{"formula": "chlorogermane", "sg": "Cmc2₁, #36", "xc": "DFT-LDA", "remark": "doubtful", "hole effective mass mh* harmonically averaged over directions [mₑ]": 1.542}
{"formula": "open-framework silicon (Si24)", "case": "+1.6% [001] uniaxial strain", "xc": "MS0", "hole effective mass mh* harmonically averaged over directions [mₑ]": 0.338, "E_strain [meV per atom]": 2.539, "longitudinal stress in uniaxial tension (+) or compression (−) [GPa]": 2.361, "experimental value": "unstrained Si (phase not stated): hole mass = 0.16 m_e (smallest effective mass)"}
{"formula": "AuGaCl₄", "sg": "P-1, #2", "xc": "rev-vdW-DF2", "remark": "doubtful", "hole effective mass mh* harmonically averaged over directions [mₑ]": 3.633}
{"formula": "Zr3HfO8", "sg": "Pmm2", "case": "+4.5% shear strain between [100] and [010]", "xc": "r²SCAN", "remark": "doubtful", "hole effective mass mh* harmonically averaged over directions [mₑ]": 1.204}
{"formula": "Cs₃MnO₄", "sg": "I-42m, #121", "case": "same cell size and shape as Cs₃ReO₄", "xc": "mTASK", "remark": "doubtful", "hole effective mass mh* harmonically averaged over directions [mₑ]": 7.981}
{"formula": "Sr3SiN3", "sg": "R-3", "xc": "TASK", "hole effective mass mh* harmonically averaged over directions [mₑ]": 0.847}
{"formula": "MgZn₂Cl₆", "sg": "C2/m, #12", "case": "-2.25% equibiaxial strain in (001), other strain components zero", "xc": "HSE", "remark": "doubtful", "hole effective mass mh* harmonically averaged over directions [mₑ]": 1.022}
{"formula": "monoclinic Ga2S3", "sg": "Cc", "case": "+3.6% biaxial strain in the (001) plane, other dimensions held", "xc": "r²SCAN", "hole effective mass mh* harmonically averaged over directions [mₑ]": 1.453, "E_strain [meV per atom]": 11.67, "avg. in-plane stress (+ = tension) [GPa]": 2.324}
{"formula": "Ge₈H₂₆Al₂N₄", "sg": "P-1, #2", "xc": "rSCAN", "hole effective mass mh* harmonically averaged over directions [mₑ]": 2.547}
{"formula": "C10H8N2", "sg": "P21/c", "xc": "HSE06+D3", "remark": "doubtful", "hole effective mass mh* harmonically averaged over directions [mₑ]": 4.457}
{"formula": "Mg2In2O5", "sg": "P63/mmc", "xc": "DFT-LDA", "remark": "doubtful", "hole effective mass mh* harmonically averaged over directions [mₑ]": 3.569}
{"formula": "C₆H₁₂N₂PdS₄", "sg": "P-1, #2", "case": "P = 6 GPa", "xc": "rev-vdW-DF2", "hole effective mass mh* harmonically averaged over directions [mₑ]": 1.981}